HSE06-D3(BJ)//r2SCAN+rVV10 run on amorphous Al2O3 with 7.2 OH per nm², reaction [C6H5N]H* + MoO2Br2 → [C6H5N]MoO2Br* + HBr at a full inhibitor layer of aniline (bound by aniline + OH* → C6H6N* + H2O; 4.5 per nm²), less one molecule per cell,, 1.11 nm² cell (remark: not checked against measurements; one patch of a glass that a learned potential made; the slab has a lower form) finished: transition-state energy relative to the separated reactants = 0.28 eV, E_TS − E_IS, with the adsorbed state as initial state (IS) = 1.17 eV, reaction energy before product desorption, relative to the separated reactants = -0.23 eV, reaction energy from the separated reactants to the separated products = -0.11 eV
transition-state theory on r2SCAN+rVV10 run on clean Co(0001), reaction Hf(NMe2)4 → C8H23HfN4* + H* (by C-H scission; Hf(NMe2)4 = tetrakis(dimethylamido)hafnium) at a full inhibitor layer of butanethiol (bound by BuSH → C4H9S* + ½ H2; 6.1 per nm²), less one molecule per cell,, cell footprint 1.47 nm², gas pressure set to 10 Pa (remark: not checked against measurements; a surface atom is drawn up, over an unknown barrier; from a constrained structure, not a true saddle; with estimated vibrations) finished: Arrhenius activation energy for reaction from the adsorbed state (250 °C) = 3.39 eV, log10 A (s⁻¹), reaction from the adsorbed state, 250 °C = 9.9, base-10 logarithm of the unimolecular rate constant from the adsorbed state in s⁻¹ at 250 °C = -22.8, log10 of the reactive sticking coefficient at 250 °C = -37.0
HSE06 on r2SCAN geometries run on low-density amorphous InGaZnO4 (4.75 g/cm³), O atom (bonded to 3 In; 3.11 Å from the defect) at an O vacancy holding one H (charge +1; as H on metal; the missing O was bonded to 2 In and 1 Zn; nearest metals In at 1.7 Å, In at 2.4 Å, Ga at 3.1 Å, Zn at 3.3 Å and In at 3.6 Å) (remark: such values missed their lab check; a learned potential made the glass) finished: ¹⁷O C_Q = 6.00 MHz
HSE06-D3(BJ)//r2SCAN+rVV10 run on amorphous Si3N4, surface groups: 4.3 NH2/nm² + 4.3 NH/nm², reaction [C2H3O2]* + Ru(acac)3 → acac* + [C2H3O2]Ru(acac)2 (Ru(acac)3 = tris(acetylacetonato)ruthenium) at a full inhibitor layer of acetic acid (bound by AcOH + NH2* → C2H3O2* + NH3; 4.3 per nm²), less one molecule per cell,, surface cell area 1.16 nm² (remark: not checked against measurements; its edge-sharing tetrahedra may be unusually reactive; one patch of a glass that a learned potential made; the slab has a lower form) finished: transition-state energy relative to the separated reactants = 2.52 eV, E_TS − E_IS, with the adsorbed state as initial state (IS) = 3.74 eV, reaction energy before product desorption, relative to the separated reactants = 0.64 eV, reaction energy from the separated reactants to the separated products = 0.78 eV
scalar-relativistic r2SCAN run on an isolated pair of neutral C and Br atoms, lowest electronic state found, positive if the Br end is positive finished: electric dipole moment at an internuclear distance of 0.9 Å = 2.20 D, electric dipole moment at an internuclear distance of 1 Å = 2.66 D, electric dipole moment at an internuclear distance of 1.1 Å = 2.99 D, electric dipole moment at an internuclear distance of 1.2 Å = 3.19 D, electric dipole moment at an internuclear distance of 1.3 Å = 3.23 D, electric dipole moment at an internuclear distance of 1.4 Å = 3.11 D
ωB97M-V//r2SCAN+rVV10 run on hydroxylated HfO2 (monoclinic) (-111), 2.3 terminal + 2.3 bridging OH/nm^2, reaction O-H* + Hf(NMe2)4 → O-Hf(NMe2)3* + HNMe2 (first ligand exchange), 1.31 nm² supercell (remark: not checked against measurements) finished: E_ads before reaction (negative = bound) = -3.34 eV, reaction energy from separated reactants to separated products = -3.70 eV, ΔE_rxn from the separated reactants to the adsorbed products, prior to desorption = -3.63 eV
PBE0-D3(BJ)/SMD//B3LYP-D4 with no outer waters run on aqueous conversion of [NiF4(H2O)2]²⁻ (distorted octahedral, triplet) to [NiF4(H2O)]²⁻ (square pyramidal, triplet), equation balanced using liquid H2O (remark: not checked against measurements; a species may have a lower form) finished: Gibbs energy change under standard-state conditions at 25 °C = -0.5 kJ/mol
PBEsol run on otherwise adsorbate-free Si(001)(2×1), band of the bend of SnH bonded to three Si (2 modes per cell) at the reacting site before the step Cl* + H* → HCl(g) (at neighbouring atoms of two dimers in one row (Si-Cl and Sn-H)), 2.4 nm² surface cell finished: intensity-weighted centroid of the harmonic frequencies = 438 cm⁻¹
a collision-limit estimate on PBE0-D3(BJ) run on gas-phase reaction MoCl5(OH) → MoCl5 + OH (remark: not checked against measurements) finished: log10 k_∞ (s⁻¹), upper bound, 200 °C = -2.5, log10 k_∞ (s⁻¹), upper bound, 300 °C = 1.0, log10 k_∞ (s⁻¹), upper bound, 400 °C = 3.5
PBE0-D3(BJ)//ωB97X-D3(BJ) run on gas-phase electron-impact dissociative ionization e + W(O)H → WO⁺ + H + 2e (remark: not checked against measurements) finished: 0 K thermochemical limit for the reaction = 10.60 eV
rev-vdW-DF2 run on reaction Al(CH3CH(CH2)CH3)2(CH3)* → Al(CH3CH(CH2)CH3)2* + CH3* on Al-terminated Al3Ta(110) (remark: this method puts whole depositions too far uphill; a bond is so stretched that an adsorbate may be little more than its pieces) finished: reaction energy relative to isolated adsorbed species, without coadsorbate interactions = 0.20 eV
B3LYP-D4/C-PCM run on the intermediate in the aqueous cleavage of the Si-O bond of Si(OSiH3)F2-OSiH3 (a cluster model of SiO2) by OH⁻ with N(CH3)4⁺, 3 further explicit waters, etchant at 1 mol/L, its parts already together, associative path; at this point: adduct finished: Si–O_LG distance (LG: leaving group) = 1.661 Å